{"compound": "Cu", "space_group": "Fm-3m", "system": "(111) cleavage through a layer of interstitial B, B coverage 4.52 atoms nm⁻² or 1 per 4 primitive 1×1 cells, no net cell charge, cleavage through a 2.06 Å interlayer gap", "method": "RPBE on rescaled r²SCAN geometries", "remark": "not checked against measurements", "E_seg per B atom (bulk → relaxed cleavage surface, negative values weaken cohesion) [eV]": -0.15, "relative change in relaxed work of separation with respect to the pure crystal [%]": -4.6, "ideal work of separation to form two relaxed surfaces [J m-2]": 2.12}